{"compound": "Mn8N", "space_group": "Fm-3m", "method": "PBEsol", "remark": "doubtful", "lowest zone-center optical phonon frequency (negative if imaginary) [cm-1]": 117.9}